Calculated properties

Calculations on CaMo2O4 [#227] with r2SCAN+U yield a bulk modulus K of 148 GPa.
With LDA, we obtain for Cu2NiGe [#59] an average volume per atom of 11.3 Å³/atom.
With HSE06, we obtain for Zn5SbO7F [Pmn21] a calculated smallest direct gap of 3.18 eV, a D_calc of 6.05 g/cc and a decomposition energy ΔE_d (compound minus competing phases) of -1 meV/atom.
With r2SCAN, we obtain for the (112) surface of Mg3BeGa8Te16 [P-4] a specific surface energy of 0.39 J m⁻².
With HSE06, we obtain for Rb2(SH)(SeH) [Pm] a formation energy per atom of -0.81 eV/atom.
Calculations on MgGa14TcN16 [Cm] with r2SCAN yield a bulk modulus K of 188 GPa.
With r2SCAN+rVV10, we obtain for KLaCo3Ge3 [#129] an elongation of the Wulff shape of 1, an equilibrium morphology flatness of 7.76, a proportion of the equilibrium particle surface occupied by the dominant facet type of 79 %, a Wulff-shape surface energy Σγ_hkl A_hkl/ΣA_hkl of 0.35 J m⁻², an E_f of a 5 nm nanoparticle of -0.235 eV/atom and a sphericity of the Wulff shape of 0.51.
Calculations on zinc titanium nitride [#156] with r2SCAN yield a calculated band gap of 1.35 eV.
With PBEsol, we obtain for purple plague (AuAl2) a shear modulus G of 39 GPa and an E-modulus of 105 GPa.
With r2SCAN, we obtain for Ni2Tl2Ga [P-3m1] a bulk modulus K of 29 GPa.
Calculations on Sc3Zr2B8Bi2 [P-6m2] with r2SCAN yield a D_calc of 6.53 g/cc, a decomposition energy ΔE_d (compound minus competing phases) of 85 meV/atom, a cohesive energy (E_coh) of 5.99 eV/atom and a density of states at the Fermi energy of 0.32 per eV per atom.
With r2SCAN, we obtain for C14 HfAl2 [P63/mmc] a D_calc of 7.53 g/cc, a decomposition energy ΔE_d (compound minus competing phases) of -51 meV/atom, a cohesive energy (E_coh) of 5.03 eV/atom and a density of states at the Fermi energy of 0.28 per eV per atom. Experimentally, it has a density of 7.532 g/cm³ (X-ray).